First-principles data

| Crystal | Space group | System | Theory | Remark | Energy of formation [eV per atom] |
|---|---|---|---|---|---|
| In3Ga3P4As2 | Cm | - | GGA-PBE | - | -0.29 |
| MoSeTe | P-6m2 | ordering with P-6m2 symmetry, 7% of pairs unlike | rev-vdW-DF2 | - | -0.44 |
| ordered GaP0.8Sb0.1As0.1 | Pm | - | GGA-PBE | - | -0.36 |
| ordered Ba0.2Ca0.8VO3 | P1 | - | PBE+U | - | -2.87 |
| MgZn2O3 | P63mc | - | GGA-PBEsol | doubtful: it includes the strain energy of another functional's geometry | -1.83 |
| Cu6SeS5 | P3m1 | - | GGA-PBEsol | - | -0.22 |
| Ga2AlAs3 | P63mc | - | optB88-vdW | - | -0.43 |
| ordered InTe0.25Se0.375S0.375 | P3m1 | - | PBE+D3(BJ) | - | -0.45 |
| LaTiGa4 | P6/mmm | - | GGA-PBEsol | - | -0.49 |
| AuAg7InPb | Pm | - | MACE-MPA-0 (machine-learned potential) | - | 0.06 |
| CdMnTe2 | R3m | - | PET-OMat-S (machine-learned potential) | not the ground state | -0.28 |
| ordered Sn0.5Si0.5S0.5Se1.5 | P3m1 | - | r2SCAN+D3(BJ) | - | -0.41 |
| AlPN2 | Amm2 | - | PET-OMAD-S (machine-learned potential) | doubtful: it includes the strain energy of another functional's geometry | -0.17 |
| K3HI2 | P4/mmm | - | PBE+D3 | - | -1.15 |
| Cd2NiGaO5 | Ima2 | - | PBE+U | - | -1.46 |
| ZnSc2O4 spinel | - | - | optB88-vdW | doubtful: it includes the strain energy of another functional's geometry | -3.29 |
| YFe3NiC | P6/mmm | - | GGA-PBE | - | -0.14 |
| PbCuPF | P4/mmm | - | GGA-PBE | - | -0.59 |
| EuIr9P5 | P63/mmc | - | PBE+U | - | -0.39 |
| ordered PbHf0.5Ti0.5O3 | P4mm | - | GGA-PBE | - | -2.46 |
| ordered HfSe1.5S0.5 | - | sheet | PET-MAD-S 1.6 (machine-learned potential) | - | -1.60 |
| Mg3InGaO6 | R3m | - | SevenNet-l3i5 (machine-learned potential) | - | -2.24 |
| HfCoNiSi2 | I-4m2 | - | PET-OMat-S (machine-learned potential) | - | -0.73 |
| Ba2BiTaO6 | Pmm2 | - | SevenNet-0 (machine-learned potential) | - | -2.50 |